Computed values

| Formula | Space group | System | Method | Remark | net spin moment [μB/atom] |
|---|---|---|---|---|---|
| CrAg5 intermetallic | Cmmm, orthorhombic | - | AM05 | - | 0.00 |
| CaFeOS | P21, monoclinic | +1.2% biaxial strain parallel to (100) | r²SCAN+rVV10 | - | 0.00 |
| Co8B3C | P422, tetragonal | - | HSE06 hybrid DFT | doubtful: it relaxed to a cell whose proportions differ from the given one's by over 8% | 1.15 |
| Ni4Au intermetallic | R-3m, rhombohedral | P = 8 GPa | HSE06 hybrid DFT | doubtful: the cell isn't fully relaxed | 0.72 |